Computed values

At the DFT (PBE) level, the (101) face of RuNiSi4 (ruthenium nickel silicide) in P4/mmm, No. 123 (6.4 Å slab) shows a surface formation energy of 1.07 J/m2.
At the DFT (PBEsol) level, the (11-20) face of Y2CoAgSb2 (yttrium cobalt silver antimonide) in R3m, No. 160 (9.1 Å slab) shows a surface formation energy of 1.20 J/m2.
At the SevenNet-l3i5 (machine-learned potential) level, the (100) surface of AuCu2Sn3 in C2/m (10.9 Å film) shows a surface formation energy of 0.46 J/m2.
When Mo (bcc, Im-3m) is measured, the mean surface energy is 2.2 J/m². According to DFT (PBEsol), the (111) surface of Mo in Im-3m (4.5 Å film) has a surface formation energy of 3.31 J/m2.
At the SevenNet-l3i5 (machine-learned potential) level, a hafnium titanate(001) slab in P2/c, No. 13 (7.7 Å slab) shows a surface formation energy of 1.03 J/m2.
According to DFT (PBE), an alane(010) slab in Pnnm, No. 58 (11.0 Å slab) (remark: doubtful: it includes the strain energy of another functional's geometry) has a surface formation energy of 0.46 J/m2.
At the PET-OMat-S (machine-learned potential) level, an Ag2ClBr(11-20) slab in R-3m, No. 166 (8.1 Å slab) shows a surface formation energy of 0.22 J/m2.
At the RPBE level, the (11-20) surface of Mg2LaTaO6 in R-3 (5.6 Å film) (remark: doubtful: it includes the strain energy of another functional's geometry) shows a surface formation energy of 0.80 J/m2.